First-principles data

When V5Cr (Cmmm) is calculated with r²SCAN, the lattice constant a is 4.049 Å, the lattice constant b is 12.89 Å and the lattice constant c is 2.965 Å.

When O$_8$Si$_3$Zn$_2$ (#12) is calculated with GGA-PBEsol, the lattice constant a is 11.46 Å, the lattice constant b is 2.760 Å and the lattice constant c is 9.563 Å.

We ran r²SCAN on Sc substituting for W in wolframite-type MgWO4 (P2/c) (1 in 4) and found that its lattice constant a is 4.649 Å, its lattice constant b is 5.751 Å, its lattice constant c is 5.062 Å, its mean distance from the doped site to its 6 nearest neighbours is 2.096 Å and its change in volume per atom is 3.077 %.

We ran r²SCAN on V substituting for Ti (next to 8 Al, 1 Ta and 3 Ti) in Ti5TaAl6 (Cmmm) (1 in 15) and found that its lattice constant a is 5.606 Å, its lattice constant b is 8.140 Å, its lattice constant c is 8.417 Å, its mean distance from the doped site to its 12 nearest neighbours is 2.801 Å and its change in volume per atom is -0.721 %.

We ran r²SCAN on Cd$_{\mathrm{Au}}$ (site 1 of 3) in AlAu$_3$Y$_4$ (#25) (1 in 12) and found that its lattice constant a is 3.778 Å, its lattice constant b is 4.592 Å, its lattice constant c is 11.19 Å, its mean distance from the doped site to its 9 nearest neighbours is 3.111 Å and its change in volume per atom is 0.708 %.

When Pd$_5$TeY (#123) is calculated with r²SCAN, the lattice constant a is 4.179 Å and the lattice constant c is 7.345 Å.

When Ag$_{\mathrm{Ru}}$ (site 3 of 5) in RhRu$_3$ (#187) (2.78% Ag) is calculated with r²SCAN, the lattice constant a is 2.707 Å, the lattice constant c is 25.73 Å, the mean distance from the doped site to its 12 nearest neighbours is 2.714 Å and the change in volume per atom is 0.465 %.

We ran GGA-PBEsol on Al$_6$As$_5$P (#8) and found that its lattice constant a is 6.918 Å, its lattice constant b is 11.98 Å, its lattice constant c is 6.918 Å, its density is 3.485 g/cm³, its mean distance to the nearest neighbour is 2.424 Å and its β of the conventional cell is 109.5 °.